SCAN gives W2HfTiO8 (space group #47) (remark: doubtful: it includes the strain energy of another functional's geometry) a mixing energy relative to WTiO4 and WHfO4 in the Pmmm structure of 3.218 meV per atom.
PBE predicts that KNaTaNbO6 (space group #47) has a mass density of 5.596 g/cc, a ⟨dNN⟩ of 2.165 Å, a cell parameter a of 4.001 Å, a b-axis lattice constant of 5.659 Å, a c-axis length of 5.661 Å and an avg. distance from Na to its 12 NNs of 2.821 Å.
SevenNet-l3i5+D3(BJ) (machine-learned potential) gives Ba2ScTaO6 (space group #38) a B0 of 127 GPa.
PBE0@PBE gives NaSrP (space group #189) a calculated Eg of 2.81 eV.